First-principles data

reaction MoCl5(gas) + 5/2 SiH4(gas) ⟶ Mo(solid) + 5/2 SiCl2(gas) + 5 H2(gas) by CCSD(T) with measured sublimation enthalpies -> reaction enthalpy at 298 K -1.07 eV
reaction Ru(acac)2(CO)2(g) + 6 Al(C2H5)3(g) → RuAl6(s) + 2 CH3CCC(CH3)O(g) + 11 C2H4(g) + 7 C2H6(g) + 2 CO(g) + H2(g) + 2 H2O(g), acac: acetylacetonate by CCSD(T) with measured sublimation enthalpies and rev-vdW-DF2's formation energy of the solid -> reaction enthalpy at 298 K 6.05 eV
the reaction TaI5(g) + 13/12 Si3H8(g) → TaSi2(s) + 5/4 SiI4(g) + 13/3 H2(g) by ωB97M(2) with measured sublimation enthalpies and rev-vdW-DF2's formation energy of the solid (remark: the same calculation in ωB97M-V missed its lab check) -> reaction enthalpy at 298 K -2.07 eV
the reaction Ni(iPr-dad)2(g) + 2/3 Si3H8(g) → NiSi2(s) + 4 CH3C(CH2)NH2(g) + 2 C2H4(g) + 2/3 H2(g), iPr-dad: 1,4-diisopropyl-1,4-diazabutadiene by ωB97M-V with measured sublimation enthalpies and rev-vdW-DF2's formation energy of the solid (remark: this method missed its lab check) -> reaction enthalpy at 298 K -0.49 eV
reaction CoCp(CO)2(g) + 2/3 Si3H8(g) → CoSi2(s) + 5/2 C2H2(g) + 2 CO(g) + 8/3 H2(g) by ωB97M-V with measured sublimation enthalpies and rev-vdW-DF2's formation energy of the solid (remark: this method missed its lab check) -> reaction enthalpy at 298 K 2.71 eV
reaction Ta((CH3)3CN)(N(CH3)2)3(g) + 3/2 [Al(N(CH3)2)3]2(g) → Al3Ta(s) + CH3C(CH2)CH3(g) + 13/2 HN(CH3)2(g) + 9/2 CH3NCH2(g) + 2 HCN(g) + 3/2 H2(g) by ωB97M(2) with measured sublimation enthalpies and rev-vdW-DF2's formation energy of the solid (remark: the same calculation in ωB97M-V missed its lab check) -> reaction enthalpy at 298 K 14.81 eV
the reaction IrH(PF3)4(g) + 5/2 (CH3)2NNH2(g) → Ir(s) + 2 HN(CH3)2(g) + 4 PF3(g) + HCN(g) + 2 NH3(g) by ωB97M(2) with measured sublimation enthalpies (remark: the same calculation in ωB97M-V missed its lab check) -> reaction enthalpy at 298 K 1.06 eV
the reaction Ru(cymene)(chd)(g) + CH3OH(g) + 33/2 O2(g) → Ru(s) + 17 CO2(g) + 13 H2(g), chd: 1,3-cyclohexadiene, cymene: p-cymene by CCSD(T) with measured sublimation enthalpies -> reaction enthalpy at 298 K -68.76 eV
the reaction NbH3Cp2(g) + 4 SiH4(g) → NbSi2(s) + 2 cyclo[CH(SiH3)CHCHCHCH](g) + 13/2 H2(g) by ωB97M(2) with measured sublimation enthalpies and rev-vdW-DF2's formation energy of the solid (remark: the same calculation in ωB97M-V missed its lab check) -> reaction enthalpy at 298 K -0.84 eV
reaction Rh(C2H4)2(acac)(g) + 23/2 O3(g) → Rh(s) + 2 C2H4(g) + 5 CO2(g) + 23/2 O2(g) + 7/2 H2O(g), acac: acetylacetonate by CCSD(T) with measured sublimation enthalpies -> reaction enthalpy at 298 K -42.69 eV
the reaction Pt(CH3)2(cod)(g) + SiH2I2(g) → PtSi(s) + 4 C2H2(g) + 3 H2(g) + 2 CH3(g) + 2 I(g), cod: 1,5-cyclooctadiene by ωB97M(2) with measured sublimation enthalpies and rev-vdW-DF2's formation energy of the solid (remark: the same calculation in ωB97M-V missed its lab check) -> reaction enthalpy at 298 K 13.70 eV
the reaction 3 Rh(Me-amd)(CO)2(g) + 8 SiH3Cl(g) → Rh3Si4(s) + 3 CH3NCCH2(g) + 4 SiCl2(g) + 3 HCN(g) + 6 CO(g) + 33/2 H2(g), Me-amd: N,N'-dimethylacetamidinate by CCSD(T) with measured sublimation enthalpies and rev-vdW-DF2's formation energy of the solid -> reaction enthalpy at 298 K 9.90 eV